- Lu1 Os2 Ta1 (Fm3̄m), (110) slab: r2SCAN meta-GGA surface energy σ 2.50 J m⁻²
- (Ba, S) pair in the Al₆Ga₃₀N₃₆ host: VASP (PBE+U) Et − Ev 1.091 eV, DLTS T_max 562 K, PL emission energy 2.01 eV, radiative Cn 0.589 10⁻¹³ cm³/s
- F6 In1 Sc1 (R3̄): r2SCAN meta-GGA minimum eigenvalue of the hole effective-mass tensor 6.63 m0, maximum eigenvalue of the hole effective-mass tensor 9.83 m0, m*_DOS,h 15.48 m0, splitting between the top two valence bands at the VBM 0.00 eV, smallest energy separation to the next band among states near the valence band maximum 0.00 eV, depth of the highest opposite-spin valence state below the valence band maximum 0.00 eV
- Cr2 Cu1 O7 (Cmcm): r2SCAN+U site magnetic moment (max.) 0.66 μ_B, volume magnetization μ0M 0.00 T, lowest energy among non-FM spin configurations, referenced to FM -1 meV per magnetic atom